We ran r2SCAN on a Si vacancy near the interface of SiO2 on Si(001) (model 3) (2.0 Å into the Si from interface 2, at a site bonded to 4 Si) (remark: one site in one model; shallow levels aren't counted; the defect moves or rebonds away from this site; includes a wider rearrangement of the stack) and found that its stable charge across the gap of Si is 0.00 e.